[rev-vdW-DF2] EtI adsorbed on W(110), with half a layer of O in threefold hollows (2×1), coverage 0.88 × 10¹⁴ cm⁻², molecular state: shortest I-W bond length between adsorbate and surface = 2.92 Å